Calculated properties

Al2MoO6 (aluminum molybdenum oxide) (#136)
functional: r²SCAN with independent particles and G0W0's gap
polarization anisotropy of the absorption onset: 0.37 eV
independent-particle electronic dielectric constant: 5.17
theoretical maximum solar cell efficiency for a film 500 nm thick: 1.8 %
abs. coeff. (589 nm): 0.00 per μm

Cu2ZnGeTe2S2 (#31)
functional: r²SCAN with independent particles and HSE06's gap
polarization anisotropy of the absorption onset: 0.19 eV
independent-particle electronic dielectric constant: 8.78
theoretical maximum solar cell efficiency for a film 500 nm thick: 23.1 %
abs. coeff. (589 nm): 8.56 per μm

Cu2VO3(AsO4) (#8)
functional: r²SCAN+U with independent particles and r²SCAN+U's gap
polarization anisotropy of the absorption onset: 0.16 eV
independent-particle electronic dielectric constant: 4.62
abs. coeff. (589 nm): 0.00 per μm
theoretical maximum solar cell efficiency for a film 30 nm thick: 5.86 %

chalcopyrite ZnGeP2 (#122)
functional: r²SCAN+rVV10 with independent particles and HSE06's gap
polarization anisotropy of the absorption onset: 0.07 eV
independent-particle electronic dielectric constant: 9.93
theoretical maximum solar cell efficiency for a film 500 nm thick: 9.6 %
abs. coeff. (589 nm): 0.00 per μm
expt.: electronic permittivity 10.07 (chalcopyrite)

CaTi2SnO6 (calcium titanium tin oxide) (#31), gap: G0W0, wavelength: 633, thickness: 500
functional: r²SCAN with independent particles and G0W0's gap
polarization anisotropy of the absorption onset: 0.29 eV
abs. coeff. (633 nm): 0.00 per μm
theoretical maximum solar cell efficiency for a film 500 nm thick: 3.9 %
independent-particle electronic dielectric constant: 5.41

CuPt-ordered Ga0.5Al0.5As, gap: HSE06, wavelength: 193, thickness: 500
functional: r²SCAN with independent particles and HSE06's gap
polarization anisotropy of the absorption onset: 0.08 eV
abs. coeff. (193 nm): 217.09 per μm
theoretical maximum solar cell efficiency for a film 500 nm thick: 25.4 %
independent-particle electronic dielectric constant: 9.21

AgIn2SbTe2 (#119)
functional: r²SCAN with independent particles and HSE06's gap
polarization anisotropy of the absorption onset: 0.18 eV
independent-particle electronic dielectric constant: 10.40
theoretical maximum solar cell efficiency for a film 500 nm thick: 19.1 %
abs. coeff. (589 nm): 15.00 per μm

Mn5O8 (manganese oxide) (#12)
functional: r²SCAN+U with independent particles and r²SCAN+U's gap
polarization anisotropy of the absorption onset: 0.41 eV
independent-particle electronic dielectric constant: 7.05
abs. coeff. (589 nm): 14.19 per μm
theoretical maximum solar cell efficiency for a film 50 nm thick: 15.3 %

CdSb4Te7 (#164)
functional: r²SCAN+D4 with independent particles and HSE06's gap
polarization anisotropy of the absorption onset: 0.02 eV
theoretical maximum solar cell efficiency for a film 500 nm thick: 14.5 %
independent-particle electronic dielectric constant: 30.67
abs. coeff. (589 nm): 92.55 per μm

popovite (Cu5O2(AsO4)2)
functional: r²SCAN+U with independent particles and r²SCAN+U's gap
polarization anisotropy of the absorption onset: 0.08 eV
independent-particle electronic dielectric constant: 4.53
abs. coeff. (589 nm): 2.65 per μm

Sb3AsTe6 (#11)
functional: r²SCAN+D4 with independent particles and HSE06's gap
polarization anisotropy of the absorption onset: 0.17 eV
theoretical maximum solar cell efficiency for a film 500 nm thick: 6.5 %
independent-particle electronic dielectric constant: 24.62
abs. coeff. (589 nm): 59.12 per μm

BaTi2O5 (barium titanium oxide) (#5), gap: HSE06, wavelength: 589, thickness: 500
functional: r²SCAN+rVV10 with independent particles and HSE06's gap
polarization anisotropy of the absorption onset: 0.15 eV
abs. coeff. (589 nm): 0.00 per μm
theoretical maximum solar cell efficiency for a film 500 nm thick: 0.0 %
independent-particle electronic dielectric constant: 4.69
Abbe value: 25.2